Formula	Space group	System	Theory	Result
Ge3SiO8	P2	(001)-plane biaxial strain: +0.5%	r2SCAN	lattice constant a 4.275 Å; lattice constant b 5.289 Å; lattice constant c 4.691 Å; density 5.856 g/cm³; mean distance to the nearest neighbour 1.823 Å; shortest distance from Ge to its first shell of neighbours 1.848 Å
Cd7S5Se2	R3m	-	PBE	computed smallest direct gap 0.642 eV